Compound & Space group & Case & Functional & Remark & Result \\
\hline
amorphous In-Ga-Zn-O (In:Ga:Zn = 2:1:1) & - & O atom (bonded to 3 In; 3.94 Å from the defect) at an O vacancy with one H 3.7 Å away (charge -1; as H on metal; the missing O was bonded to 1 In, 1 Ga and 1 Zn; the metals nearest to the vacant site are In at 2.2 Å, In at 2.6 Å, Ga at 3.3 Å, Zn at 3.6 Å and Ga at 3.8 Å) & r2SCAN & not checked against measurements; a learned potential made the glass; it may ionize in a larger cell; metals trap two of the electrons, and in HSE06 such forms are almost never as stable as charge +1; includes a lasting rearrangement of the glass; without the cell's charged background, about 0.2 eV higher per unit of positive charge; with the core hole its sign may differ & O 1s XPS binding energy shift (initial-state approximation) referenced to the mean of all O sites in the defect-free film -0.32 eV; initial-state contribution to the O 1s binding energy shift, referenced to the same atom with no defect present -0.12 eV \\
adsorbate layer of NH₃ on NiAl(100) with Al termination & - & simulation cell of 1.0 nm² in the surface plane & RPBE//rev-vdW-DF2 & not checked against measurements & average E_ads at 1.0 adsorbates/nm², negative for exothermic adsorption -0.91 eV; average E_ads at 2.0 adsorbates/nm², negative for exothermic adsorption -0.87 eV; average E_ads at 3.0 adsorbates/nm², negative for exothermic adsorption -0.82 eV; average E_ads at 4.0 adsorbates/nm², negative for exothermic adsorption -0.75 eV; average E_ads at 5.0 adsorbates/nm², negative for exothermic adsorption -0.60 eV; average E_ads at 6.0 adsorbates/nm², negative for exothermic adsorption -0.52 eV \\
TiRu & Pm3̄m & N in an interstitial position (Nᵢ), ground-state configuration, N adjacent to 2 Ru and 4 Ti, for NH₃ reacting to give dissolved N and free H₂ & RPBE on rescaled r2SCAN geometries & not checked against measurements & energy of solution ΔE_sol (ZPE not included) 1.01 eV; E_sol incl. r2SCAN ZPE 0.61 eV \\
TiSi & Pnma & substitutional Zn on the Ti site (ZnTi), chemical potentials bounded by the elemental phases or spontaneous vacancy formation, competing compounds not considered & r2SCAN & not checked against measurements & dissolution energy of Zn from bulk Zn (Ti-rich) 3.36 eV; dissolution energy of Zn from bulk Zn (Si-rich) 1.75 eV \\